Calculated properties

At the GGA-PBEsol level, an Ag$_4$In(10$\bar{1}$1) slab (R$\bar{3}$m, #166) (7.7 Å thick) shows a vacuum work function of 4.14 eV. According to optB88-vdW, a CrNi$_4$(110) slab (I4/m, #87) (11.7 Å thick) has a vacuum work function of 4.21 eV.